With rev-vdW-DF2, we obtain for the band of the Si-H stretch of SiH bonded to three Si (the lower in wavenumber of 2 such; one mode per cell) at the reacting site after the step GaCl3(g) → GaCl2* + Cl* (at two bonded surface atoms (bare Si and bare Si)) on otherwise H-covered Si(110) (1.3 nm² cell) (remark: the product may have lower forms) a mean bond length ⟨r⟩ of the stretching bonds of 1.510 Å.
With r2SCAN+rVV10, we obtain for the band of the C-C stretch of CH bonded to two C and Co (the lower in wavenumber of 2 such; one mode per cell) at the reacting site after the step CoCp(CO)2 → Co(C5H5)(CO)* + CO* on pristine Rh(111) slab (slab model with a cell area of 1.0 nm²) (remark: the product may have lower forms) a mean bond length ⟨r⟩ of the stretching bonds of 1.426 Å and a longitudinal Cartesian force constant between the bonded atoms of 27.7 eV/Å².
With r2SCAN+rVV10, we obtain for the band of the antisymmetric C-H stretch of CH3 bonded to Si (the 2nd highest in wavenumber of 3 such; 2 modes per cell) at the reacting site after the step SiMe3(NMe2) → SiMe3* + NMe2* on bare GaN(10-10) (1.0 nm² cell) (remark: the product may have lower forms) a mean bond length ⟨r⟩ of the stretching bonds of 1.094 Å and a longitudinal Cartesian force constant between the bonded atoms of 30.0 eV/Å².
With rev-vdW-DF2, we obtain for the band of the N-C stretch of CH2 bonded to two Mo and N (mixed with the N-C stretch of CH3 bonded to N; one mode per cell) at the reacting site after the step NMe2* → MeN=CH2* + H* (earlier: NMe2 is adsorbed alone) on pristine Mo(110) slab (slab model with a cell area of 1.1 nm²) (remark: the product may have lower forms) a mean bond length ⟨r⟩ of the stretching bonds of 1.448 Å.